Simulation summary

According to RPBE on rescaled r2SCAN geometries, a free-standing [100] nanowire (d = 1.3 nm) of hafnium disilicide [Cmcm, No. 63] (30 atoms/cell, cell formula Hf$_{10}$Si$_{20}$) (remark: this method missed its lab check on elements' work functions; partly reconstructed from the ideal cut) has a work function of 4.21 eV.
At the RPBE on rescaled r2SCAN geometries level, a free-standing [110] nanowire (d = 1.28 nm) of intermetallic Al$_3$Hf [I4/mmm, No. 139] (D0₂₂ structure, 42 atoms per repeat, Al$_{31}$Hf$_{11}$) (remark: this method missed its lab check on elements' work functions) shows a work function of 3.85 eV.